At the r2SCAN+rVV10 level, the reaction B-C + CH3OH → B-OCH3 + H-C of one molecule with one B-C bond in amorphous SiBCN (hydrogen content 8 at.%, cell composition Si₂₈B₂₄N₅₄C₈H₁₀) (local environment of one typical 1.6 Å bond: 2 N and 1 C around the attacked B, 4 B around the leaving C, whose remaining bonds make 108°, 118° and 119° with that bond) (remark: barely checked against measurements; the glass is a bond-switching model; this glass's gap and easiest reactions may be those of defects; probably about 0.2 eV too low, to judge by coupled cluster on molecules) shows a transition-state energy (relative to the free gas and the empty glass) of 1.34 eV and an activation barrier (from the molecule's lowest state beside the bond) of 2.21 eV.
At the rev-vdW-DF2 on r2SCAN+rVV10 geometries level, the reaction Ca-O + H2 → Ca-H + H-O of one molecule with one Ca-O bond in non-crystalline CaMgSi₂O₆ (at one 2.24 Å bond picked for a low transition state, with the attacked Ca bonded to 5 O, and the leaving O to 1 Si, 1 Mg and 1 Ca at angles of 99° and 107° to the bond) (remark: barely checked against measurements; a learned potential made the glass; other bonds change too; probably about 0.2 eV too low, to judge by coupled cluster on molecules; the search is unsure in glasses with a metal; the attacked bond doesn't fully break) shows a transition-state energy (relative to the free gas and the empty glass) of 1.24 eV and an activation barrier (from the molecule's lowest state beside the bond) of 1.18 eV.
According to rev-vdW-DF2 on r2SCAN+rVV10 geometries, the reaction Ge-Ge + H2 → Ge-H + H-Ge of one molecule with one Ge-Ge bond in non-crystalline GeSe (one typical site, d(Ge–Ge) = 2.72 Å, attacked Ge bound to 2 Se + 1 Ge, leaving Ge to 2 Se + 2 Ge, ∠(attacked–leaving–neighbor) = 114°, 115°, 127°) (remark: barely checked against measurements; a learned potential made the glass; probably about 0.2 eV too low, to judge by coupled cluster on molecules) has a transition-state energy (relative to the free gas and the empty glass) of 1.13 eV and an activation barrier (from the molecule's lowest state beside the bond) of 1.09 eV.
At the PBE0-D3(BJ) on r2SCAN+rVV10 geometries level, the reaction Si-N + H2 → Si-H + H-N of one molecule with one Si-N bond in amorphous Si4O5N2 (at one 1.71 Å bond picked as typical, with the attacked Si bonded to 1 O and 3 N, and the leaving N to 3 Si at angles of 113° and 119° to the bond) (remark: barely checked against measurements; a learned potential made the glass; probably about 0.2 eV too low, to judge by coupled cluster on molecules; the attacked bond doesn't fully break) shows a transition-state energy (relative to the free gas and the empty glass) of 2.53 eV and an activation barrier (from the molecule's lowest state beside the bond) of 2.63 eV.
At the rev-vdW-DF2 on r2SCAN+rVV10 geometries level, the reaction Hf-N + H2 → Hf-H + H-N of one molecule with one Hf-N bond in non-crystalline Hf₂Si₂O₅N₂ (representative scissile bond of 2.46 Å, attacked Hf center bearing 5 O and 3 N, departing N bearing 1 Si and 3 Hf, angled 94°, 94° and 127° from that bond) (remark: barely checked against measurements; a learned potential made the glass; probably about 0.2 eV too low, to judge by coupled cluster on molecules; the search is unsure in glasses with a metal; a higher saddle may lie on the way) shows a transition-state energy (relative to the free gas and the empty glass) of 2.10 eV and an activation barrier (from the molecule's lowest state beside the bond) of 1.05 eV.
At the ωB97M-V//r2SCAN+rVV10 level, the ligand transfer F* + TiCl4 → Cl* + TiFCl3, which hands Cl to a top Y atom (originally bonded to 3 O and 3 F) on fluorinated bixbyite Y2O3(111), with 3.1 F per nm² (1.94 nm² cell) (remark: r2SCAN+rVV10 missed its lab check on barriers; the products lie above the transition state; the saddle covers only part of the step) shows a transition-state energy (relative to the separated reactants) of -1.55 eV.
At the r2SCAN+rVV10 level, the reaction Si-O + H2S → Si-SH + H-O of one molecule with one Si-O bond in porous OSG low-k dielectric (SiCOH) with Si:CH3 = 3:2 (represented by Si₂₇C₁₈O₄₅H₅₄) (for one 1.63 Å Si–O bond selected for low transition-state energy, attacked Si coordinated by 3 O and 1 C, leaving O by 2 Si, Si–O–Si angle 144°) (remark: barely checked against measurements; the glass is a bond-switching model; probably about 0.2 eV too low, to judge by coupled cluster on molecules) shows a transition-state energy (relative to the free gas and the empty glass) of 1.45 eV and an activation barrier (from the molecule's lowest state beside the bond) of 1.70 eV.
At the r2SCAN+rVV10 level, the reaction Si-C + H2S → Si-SH + H-C of one molecule with one Si-C bond in amorphous SiOCN (hydrogen content 11 at.%, cell composition Si₄₀O₄₀N₁₈C₁₀H₁₄) (1.88 Å bond taken as typical, attacked Si (2 O, 1 N, 1 C), leaving C (4 Si, at 105°, 111° and 122° to the bond)) (remark: barely checked against measurements; the glass is a bond-switching model; probably about 0.2 eV too low, to judge by coupled cluster on molecules) shows a transition-state energy (relative to the free gas and the empty glass) of 2.41 eV and an activation barrier (from the molecule's lowest state beside the bond) of 2.84 eV.
At the RPBE//r2SCAN+rVV10 level, the etch step (*N)TiF3 + HCl(g) → *NH + TiClF3(g) (HCl breaking the last Ti-N back bond; once the site has reacted with 2 HF; Ti in place of the reacting Si atom; the site also has a dative bond to *NH; the site also has a dative bond to *NH2) on β-Si₃N₄(0001) with 6.0 × 10¹⁴ NH₂/cm² and 6.0 × 10¹⁴ NH/cm² (1.50 nm² surface cell) (remark: r2SCAN+rVV10 missed its lab check on barriers; a higher saddle may lie on the way; a lower path may exist; the reference surface relaxed to a lower form) shows a transition-state energy (relative to the separated reactants) of 3.25 eV and a reverse barrier (from the adsorbed products) of 3.26 eV.
According to r2SCAN on r2SCAN+rVV10 geometries, the reaction Si-O + CH3OH → Si-OCH3 + H-O of one molecule with one Si-O bond in borophosphosilicate glass with three B and two P to 14 Si (modelled as Si28B6P4O75) (lowest found in a search over such bonds) (remark: barely checked against measurements; the glass is a bond-switching model; probably about 0.2 eV too low, to judge by coupled cluster on molecules; includes a lasting rearrangement of the glass; a higher saddle may lie on the way) has a transition-state energy (relative to the free gas and the empty glass) of 0.44 eV.
At the r2SCAN on r2SCAN+rVV10 geometries level, the reaction Si-O + H2 → Si-H + H-O of one molecule with one Si-O bond in non-crystalline La₂Si₂O₇ (lowest identified by screening such bonds) (remark: barely checked against measurements; a learned potential made the glass; probably about 0.2 eV too low, to judge by coupled cluster on molecules; the search is unsure in glasses with a metal; the attacked bond doesn't fully break) shows a transition-state energy (relative to the free gas and the empty glass) of 1.34 eV.
At the rev-vdW-DF2//r2SCAN+rVV10 level, the ligand transfer F* + AlCl(CH3)2 → CH3* + AlFCl(CH3), which hands CH3 to a top Ti atom (originally bonded to 4 O and 2 F) on fluorinated anatase TiO₂(101), with 10.3 F per nm² (1.16 nm² surface cell) (remark: r2SCAN+rVV10 missed its lab check on barriers; a higher saddle may lie on the way; the path was followed in a higher electronic state) shows a transition-state energy (relative to the separated reactants) of 0.01 eV and a reverse barrier (from the adsorbed products) of 0.51 eV.
At the HSE06-D3(BJ)//r2SCAN+rVV10 with a ωB97M-V cluster correction level, the etch step (*O)2SiF2 + Cl(g) → (*O)SiClF2 + *O• (Cl• breaking the Si-O back bond, from the Si side) on α-quartz SiO₂(0001) carrying 9.7 F per nm² (1.44 nm² surface cell) (remark: r2SCAN+rVV10 missed its lab check on barriers; semilocal DFT tends to lower or remove radicals' barriers; without the halogen atom's spin-orbit coupling) shows a transition-state energy (relative to the separated reactants) of 1.60 eV.
According to rev-vdW-DF2 on r2SCAN+rVV10 geometries, the reaction Si-O + NH3 → Si-NH2 + H-O of one molecule with one Si-O bond in non-crystalline HfSiO₄ (single 1.6 Å bond picked for low TS energy, attacked Si 4-fold coordinated by O, leaving O 2-fold coordinated by Si, bond angle at that O 130°) (remark: barely checked against measurements; a learned potential made the glass; probably about 0.2 eV too low, to judge by coupled cluster on molecules; the search is unsure in glasses with a metal; the attacked bond doesn't fully break) has a transition-state energy (relative to the free gas and the empty glass) of 0.36 eV.
According to r2SCAN on r2SCAN+rVV10 geometries, the reaction Ta-N + H2S → Ta-SH + H-N of one molecule with one Ta-N bond in amorphous Ta3N5 (lowest found in a search over such bonds) (remark: barely checked against measurements; a learned potential made the glass; probably about 0.2 eV too low, to judge by coupled cluster on molecules; the search is unsure in glasses with a metal; the molecule may have easier ways to react; the attacked bond doesn't fully break) has a transition-state energy (relative to the free gas and the empty glass) of 2.34 eV.
According to rev-vdW-DF2 on r2SCAN+rVV10 geometries, the reaction Si-O + HCl → Si-Cl + H-O of one molecule with one Si-O bond in non-crystalline Al₂SiO₅ (for one 1.57 Å Si–O bond chosen for a low-energy transition state, attacked Si bonded to 4 O, leaving O bonded to 1 Si and 1 Al with a bond angle of 134°) (remark: barely checked against measurements; a learned potential made the glass; probably about 0.2 eV too low, to judge by coupled cluster on molecules; the search is unsure in glasses with a metal; the attacked bond doesn't fully break; includes a lasting rearrangement of the glass) has a transition-state energy (relative to the free gas and the empty glass) of 1.07 eV.
At the r2SCAN on r2SCAN+rVV10 geometries level, the reaction Si-O + NH3 → Si-NH2 + H-O of one molecule with one Si-O bond in non-crystalline ZrSiO₄ (for one 1.64 Å Si–O bond chosen for a low-energy transition state, attacked Si bonded to 4 O, leaving O bonded to 1 Si and 2 Zr at 100° and 137° to that bond) (remark: barely checked against measurements; a learned potential made the glass; other bonds change too; probably about 0.2 eV too low, to judge by coupled cluster on molecules; the search is unsure in glasses with a metal) shows a transition-state energy (relative to the free gas and the empty glass) of 0.46 eV.
According to r2SCAN+rVV10, the reaction Ta-O + H2S → Ta-SH + H-O of one molecule with one Ta-O bond in non-crystalline Ta₂O₅ (lowest identified by screening such bonds) (remark: barely checked against measurements; a learned potential made the glass; probably about 0.2 eV too low, to judge by coupled cluster on molecules; the search is unsure in glasses with a metal; not counting bonds whose product is barely a minimum; the attacked bond doesn't fully break; a higher saddle may lie on the way) has a transition-state energy (relative to the free gas and the empty glass) of 0.74 eV.
According to r2SCAN+rVV10, the etch step *Sn + *OH + HBr(g) → *Sn-Br + H2O(g) (HBr turning OH into H2O) on hydroxylated rutile SnO2(110), with 4.7 terminal OH and 4.7 bridging OH per nm² (1.29 nm² surface cell) (remark: not checked against measurements; a higher saddle may lie on the way; a lower path may exist; sensitive to the slab's thickness; the saddle covers only a later part of the step) has a transition-state energy (relative to the separated reactants) of -0.05 eV.
At the r2SCAN on r2SCAN+rVV10 geometries level, the reaction Al-O + H2 → Al-H + H-O of one molecule with one Al-O bond in non-crystalline Al₃O₃N (at one 1.78 Å bond picked for a low product, with the attacked Al bonded to 4 O and 1 N, and the leaving O to 3 Al at angles of 131° and 134° to the bond) (remark: barely checked against measurements; a learned potential made the glass; other bonds change too; probably about 0.2 eV too low, to judge by coupled cluster on molecules; the search is unsure in glasses with a metal; the attacked bond doesn't fully break) shows a transition-state energy (relative to the free gas and the empty glass) of 1.76 eV and an activation barrier (from the molecule's lowest state beside the bond) of 0.93 eV.
According to PBE0-D3(BJ) on r2SCAN+rVV10 geometries, the reaction Si-N + CH3OH → Si-OCH3 + H-N of one molecule with one Si-N bond in amorphous Si2N2O (at one 1.72 Å bond picked for a low transition state, with the attacked Si bonded to 1 O and 3 N, and the leaving N to 3 Si at angles of 87° and 122° to the bond) (remark: barely checked against measurements; a learned potential made the glass; probably about 0.2 eV too low, to judge by coupled cluster on molecules; the attacked bond doesn't fully break) has a transition-state energy (relative to the free gas and the empty glass) of 0.89 eV and an activation barrier (from the molecule's lowest state beside the bond) of 1.07 eV.
At the PBE0-D3(BJ) on r2SCAN+rVV10 geometries level, the reaction Si-H + H2S → Si-SH + H2 of one molecule with one Si-H bond in amorphous SiC:H with a hydrogen content of 42 at.% (simulation cell Si₄₀C₄₄H₆₀) (for a single site chosen for its low-energy transition state, bond length 1.49 Å, the Si under attack bound to 1 H and 3 C and the departing H to 1 Si) (remark: barely checked against measurements; the glass is a bond-switching model; probably about 0.2 eV too low, to judge by coupled cluster on molecules) shows a transition-state energy (relative to the free gas and the empty glass) of 1.41 eV and an activation barrier (from the molecule's lowest state beside the bond) of 1.54 eV.
At the rev-vdW-DF2 on r2SCAN+rVV10 geometries level, the reaction In-O + NH3 → In-NH2 + H-O of one molecule with one In-O bond in non-crystalline In₂O₃ (for one 2.15 Å bond chosen as representative, with 5 O around the In under attack and 4 In around the leaving O, at 99°, 102° and 107° to the bond) (remark: barely checked against measurements; a learned potential made the glass; other bonds change too; probably about 0.2 eV too low, to judge by coupled cluster on molecules; the search is unsure in glasses with a metal; the attacked bond doesn't fully break) shows a transition-state energy (relative to the free gas and the empty glass) of 2.81 eV.
At the rev-vdW-DF2//r2SCAN+rVV10 level, the etch step (*Si)GeCl3 + Cl(g) → *Si• + GeCl4(g) (Cl• breaking the last Ge-Si back bond, from the Ge side) on H-terminated Si(111) with one H per top-layer Si atom (1.15 nm² surface cell) (remark: r2SCAN+rVV10 missed its lab check on barriers; semilocal DFT tends to lower or remove radicals' barriers; without the halogen atom's spin-orbit coupling) shows a transition-state energy (relative to the separated reactants) of -0.27 eV.
According to PBE0-D3(BJ) on r2SCAN+rVV10 geometries, the reaction Ge-Se + HBr → Ge-Br + H-Se of one molecule with one Ge-Se bond in amorphous GeSe2 (at one 2.65 Å bond picked as typical, with the attacked Ge bonded to 3 Se, and the leaving Se to 3 Ge at angles of 97° and 105° to the bond) (remark: barely checked against measurements; a learned potential made the glass; probably about 0.2 eV too low, to judge by coupled cluster on molecules; the attacked bond doesn't fully break) has a transition-state energy (relative to the free gas and the empty glass) of 0.96 eV and an activation barrier (from the molecule's lowest state beside the bond) of 0.96 eV.
According to r2SCAN on r2SCAN+rVV10 geometries, the reaction S-S + H2O → S-OH + H-S of one molecule with one S-S bond in amorphous GeS2 (mean over 3 typical bonds) (remark: barely checked against measurements; a learned potential made the glass; probably about 0.2 eV too low, to judge by coupled cluster on molecules; many such bonds gave no path) has a transition-state energy (relative to the free gas and the empty glass) of 2.68 eV and an activation barrier (from the molecule's lowest state beside the bond) of 2.86 eV.
At the r2SCAN+rVV10 level, the reaction Te-O + NH3 → Te-NH2 + H-O of one molecule with one Te-O bond in non-crystalline TeO₂ (a single typical 2.03 Å bond between the attacked Te (bound to 4 O) and the leaving O (bound to 2 Te, bond angle 123°)) (remark: barely checked against measurements; a learned potential made the glass; probably about 0.2 eV too low, to judge by coupled cluster on molecules; the attacked bond doesn't fully break) shows a transition-state energy (relative to the free gas and the empty glass) of 2.19 eV.
According to r2SCAN on r2SCAN+rVV10 geometries, the reaction Si-Si + H2S → Si-SH + H-Si of one molecule with one Si-Si bond in hydrogenated amorphous silicon, with 10% H (modelled as H12Si108) (at one 2.39 Å bond picked for a low transition state, with the attacked Si bonded to 4 Si, and the leaving Si to 4 Si at angles of 94°, 120° and 124° to the bond) (remark: barely checked against measurements; a learned potential made the glass; other bonds change too; some cells of the glass have a lower form; probably about 0.2 eV too low, to judge by coupled cluster on molecules) has a transition-state energy (relative to the free gas and the empty glass) of 1.13 eV.
According to rev-vdW-DF2 on r2SCAN+rVV10 geometries, the reaction Si-C + CH3OH → Si-OCH3 + H-C of one molecule with one Si-C bond in CH₂-bridged OSG (SiCOH) with CH₂ at 25% of the bridging sites (modeled as Si₃₂C₁₆O₄₈H₃₂) (1.86 Å bond selected for a low-energy activated complex, first shell of 3 O and 1 C for the attacked Si, 2 H and 2 Si for the leaving C, Si–C–neighbor angles 108°, 111°, 114°) (remark: barely checked against measurements; the glass is a bond-switching model; probably about 0.2 eV too low, to judge by coupled cluster on molecules) has a transition-state energy (relative to the free gas and the empty glass) of 1.43 eV and an activation barrier (from the molecule's lowest state beside the bond) of 1.82 eV.
At the PBE0-D3(BJ) on r2SCAN+rVV10 geometries level, the reaction Nb-O + H2 → Nb-H + H-O of one molecule with one Nb-O bond in non-crystalline Nb₂O₅ (a single typical 1.86 Å bond between the attacked Nb (bound to 6 O) and the leaving O (bound to 2 Nb, bond angle 145°)) (remark: barely checked against measurements; a learned potential made the glass; other bonds change too; probably about 0.2 eV too low, to judge by coupled cluster on molecules; the search is unsure in glasses with a metal; reducing the cations instead may be far more favourable; the attacked bond doesn't fully break) shows a transition-state energy (relative to the free gas and the empty glass) of 1.76 eV and an activation barrier (from the molecule's lowest state beside the bond) of 1.71 eV.
According to r2SCAN on r2SCAN+rVV10 geometries, the reaction W-O + H2O → W-OH + H-O of one molecule with one W-O bond in non-crystalline WO₃ (a single typical 1.94 Å bond between the attacked W (bound to 6 O) and the leaving O (bound to 2 W, bond angle 121°)) (remark: barely checked against measurements; a learned potential made the glass; its cells are open ones, with large voids; probably about 0.2 eV too low, to judge by coupled cluster on molecules; the search is unsure in glasses with a metal; the highest of 2 saddles; a higher saddle may lie on the way) has a transition-state energy (relative to the free gas and the empty glass) of 0.66 eV.
According to r2SCAN on r2SCAN+rVV10 geometries, the reaction Si-O + CH3OH → Si-OCH3 + H-O of one molecule with one Si-O bond in a-SiO₂ (1 OH per 6 Si, Si₃₆O₇₅H₆ supercell) (at one Si–O–Si linkage of 141°, 1.61 Å breaking bond selected for a low-energy final state, target Si bonded to 4 O, leaving O to 2 Si) (remark: barely checked against measurements; the glass is a bond-switching model; probably about 0.2 eV too low, to judge by coupled cluster on molecules) has a transition-state energy (relative to the free gas and the empty glass) of 0.90 eV and an activation barrier (from the molecule's lowest state beside the bond) of 0.84 eV.